* Rb3ReO4 [Imm2], +1.2% uniaxial strain along [001]: DFT-PBEsol median energy of optical transitions 6.735 eV, energy relative to the unstrained structure 0.170 meV per atom, uniaxial stress σ (positive in tension) 0.309 GPa
* NbSe2 [P63/mmc]: HSE06+D3(BJ) N(E) within ~0.4 eV of EF 0.502 states/eV per atom
* monoclinic IrHf2Si2 [C2/m]: MACE-MPA-0 (machine-learned potential) lowest ω_opt(Γ) (< 0 if imaginary) 73.75 cm⁻¹
* hexagonal CHBr3 [P6_3], at 3 GPa: DFT (LDA) electron effective mass m* 0.80 m_e
* Mg2Ag3Cd3 [P-6m2], -1.6% uniaxial strain along [1-100]: DFT (LDA) N(E) within ~0.2 eV of EF 0.298 states/eV per atom
* monoclinic AgRbCsAs [P2_1/m]: DFT-PBEsol reciprocal of the direction-averaged inverse hole effective mass 1.380 m_e
* LaCdIn2Al4 [P4/mmm], +3% uniaxial strain along [110], other dimensions held: DFT-r2SCAN mean distance to the closest neighbouring atom 2.850 Å, minimum first-shell distance around La 3.619 Å, distance from lanthanum to the furthest atom in its first coordination sphere 4.041 Å
* cubic InCuIrTi [F-43m], -0.8% biaxial strain in the (111) plane: DFT-r2SCAN lattice constant a 6.274 Å, ρ_calc 11.26 g/cm^3, mean distance to the closest neighbouring atom 2.702 Å, minimum first-shell distance around Cu 2.704 Å, distance from copper to the furthest atom in its first coordination sphere 2.754 Å, lattice strain Δd/d0 of the (111) planes 0.868 %
* KNaPuCl6 [Cm], +3% biaxial strain in the (001) plane: PBEsol+SOC magnetic moment per atom 0.41 μB/atom
* cubic PbCaK2Cl6 [Fm-3m]: DFT-HSE06 calculated Eg^dir 5.294 eV, reciprocal of the direction-averaged inverse hole effective mass 1.077 m_e, median energy of optical transitions 9.451 eV
* orthorhombic GaAg2BSe4 [Aem2]: DFT-r2SCAN electron effective mass m* 0.11 m_e
* tetragonal CaSr5 [P4/mmm]: PBEsol+D3(BJ) average volume per atom 46.5 Å³/atom